PBEsol predicts that Mg6Cd2Zn4Te9S3 [Pm] has a harmonic average of the effective mass of holes over crystal directions of 0.297 m₀ and a mixing enthalpy with respect to R3m Mg3CdZn2S6 and R3m Mg3CdZn2Te6 of 62.10 meV per atom.